Simulation summary

Task: estimate the LDA result for Al2ScAs3 (space group P-6m2).
Answer: electronic DOS in a window of about ±0.2 eV centered on the Fermi energy 0.239 states/eV per atom

Q: What does r²SCAN give for NiCoMn (space group P3m1) (+3% biaxial strain in the (0001) plane, other dimensions held)?
A: The electronic DOS in a window of about ±0.2 eV centered on the Fermi energy is 1.009 states/eV per atom, the mean Fermi velocity ⟨vF⟩ is 2.205 10⁵ m/s, the spin polarization ratio near the Fermi energy is -60.31 % and the maximum local spin moment is 3.235 Bohr magnetons.

Task: estimate the optB88-vdW result for Ti4CN3 (space group C2/m) (+0.8% uniaxial strain along [100]).
Answer: electronic DOS in a window of about ±0.2 eV centered on the Fermi energy 0.373 states/eV per atom

Task: estimate the GGA-PBEsol result for CdGePAs (space group R3m).
Answer: electronic DOS in a window of about ±0.2 eV centered on the Fermi energy 0.355 states/eV per atom and mean Fermi velocity ⟨vF⟩ 3.887 10⁵ m/s

Q: What does GGA-PBE give for B20 NiSi (space group P213) (+1.5% uniaxial strain along [110])?
A: The electronic DOS in a window of about ±0.2 eV centered on the Fermi energy is 0.345 states/eV per atom, the E_strain is 1.227 meV/atom and the uniaxial stress (tension positive) is 1.823 GPa.

Task: estimate the GFN1-xTB (tight binding) result for SnGe7 (space group R3m).
Answer: electronic DOS in a window of about ±0.2 eV centered on the Fermi energy 0.050 states/eV per atom

Q: What does LDA give for MoWNbS6 (space group Cm) (-3% biaxial strain in the (010) plane)?
A: The electronic DOS in a window of about ±0.2 eV centered on the Fermi energy is 0.327 states/eV per atom.

Task: estimate the AM05 result for PbMg (space group Pmma) (+2% uniaxial strain along [010]).
Answer: electronic DOS in a window of about ±0.2 eV centered on the Fermi energy 0.419 states/eV per atom and mean Fermi velocity ⟨vF⟩ 11.64 10⁵ m/s